Computed values

r2SCAN run on BiScO4 (bismuth scandium oxide) [P2_12_12], (010) face finished: surface energy = 1.13 J/m²
strained cells' stresses (r2SCAN) run on RbCu3Se2 (rubidium copper selenide) [P-3m1] finished: input longitudinal modulus for the AMSET calculation = 33 GPa
r2SCAN run on Zr6Tc5Au [P-3m1], (11-20) surface finished: workfunction = 4.23 eV
strained cells' levels (r2SCAN, without spin-orbit coupling) run on MgSb2Te4 [R-3m] finished: DP constant for holes = 5.4 eV
r2SCAN run on AlGeP [P3m1], (11-22) surface finished: surface energy = 1.08 J/m²
HSE06, on the structure from r2SCAN+rVV10, of the electrons alone, at long wavelengths run on PdPS [Pbcn] finished: optical birefringence from the HSE06 hybrid functional = 0.879, n_HSE06 = 3.215
r2SCAN+rVV10 run on SiTe (silicon monotelluride) [R3m], temperature: 300 finished: four-phonon scattering rate of heat-carrying phonons normalized to their total rate at 300 K (Boltzmann equation, r2SCAN functional) = 10.4 %, MFP below which phonons contribute 50% of κ_lat at 300 K (r²SCAN, BTE) = 28.3 nm
r2SCAN run on AuSi [Pnma] finished: V/N = 18.8 Å3/atom
PBEsol run on Y2TiAl3 intermetallic [R-3m] finished: modulus of rigidity = 61 GPa, modulus of elasticity = 146 GPa
DD-r2SCANH with spin-orbit coupling run on ordered Mg0.25Cd0.75Te [P-43m] finished: calculated energy band gap = 2.13 eV
r2SCAN+rVV10 run on Cd4Se3S [Pmm2] finished: theoretical density = 5.42 g/cm3, decomposition energy ΔE_d (compound minus competing phases) = 4 meV atom⁻¹, energy of cohesion = 2.80 eV per atom
PBEsol run on Cr5Si (chromium silicide) [Cmmm] finished: formation energy per atom = -0.20 eV per atom
r2SCAN, from the optical spectrum run on Mg4Ir7As6 [Im-3m] finished: ω_p,intra = 2.78 eV
DD-r2SCANH with spin-orbit coupling run on NaLiZn3O4 (sodium lithium zinc oxide) [Cm] finished: calculated energy band gap = 4.33 eV
r2SCAN+rVV10 run on Gd4Al4O11 [Pm] finished: largest d_33 over all crystal orientations = 1.43 pC/N, maximum longitudinal piezoelectric constant e_33 = 0.37 C/m², largest thin-film transverse piezoelectric coefficient e31,f = 0.55 C/m², hydrostatic piezoelectric strain constant = 1.3 pC/N, largest shear component of the piezoelectric tensor d_ij = 3.5 pC/N
r2SCAN+rVV10 run on Y6TaO12 (yttrium tantalum oxide) [R-3] finished: reflectance difference between polarizations at 1064 nm = 0 points